DFT results

Si0.75Ge0.25(110)/SiO2 interface with Si0.75Ge0.25 pseudomorphically strained to Si, Si dangling bond (backed by three Si, a centre of the Pb family) with P in place of the Si near the interface, 1.0 Å from interface 1 on the Si0.75Ge0.25 side by DFT-r2SCAN (remark: one site in one model; not checked against measurements) => passivation reaction energy (negative if exothermic) exchanging atoms with black P and Si (Fermi level at mid-gap of Si0.75Ge0.25) -1.50 eV